First-principles data

ωB97M-V//r²SCAN+rVV10 with a CCSD(T) cluster correction run on α-cristobalite SiO2(101) with 4.9 single silanols per nm², etch step (*O)2(*S)SiF + H(g) → (*O)(*S)SiF• + *OH (H• breaking the Si-O back bond, from the O side; S in place of one of the site's O neighbours), 1.63 nm² cell (remark: this method missed its lab check on barriers; a lower path may exist; semilocal DFT tends to lower or remove radicals' barriers) finished: forward activation barrier starting from the adsorbed reactant = 1.89 eV, transition-state energy vs. reactants at infinite separation = 1.88 eV, energy barrier for the back reaction = 0.92 eV, highest overall barrier between any state and a later state on the energy profile = 1.89 eV
RPBE//r²SCAN+rVV10 run on otherwise clean Si(001)-2×1 with rebonded SB steps, reaction CH3* + H* → CH4(g) (recombinative desorption) at two neighbouring rebonded atoms at a step's foot (Si-CH3 and Si-H), 4.73 nm² cell (remark: r2SCAN+rVV10 missed its lab check on barriers; a structure isn't fully relaxed; its electronic state is in doubt; the steps were kept buckled, though a level form with spins is lower in some methods) finished: reaction barrier = 2.88 eV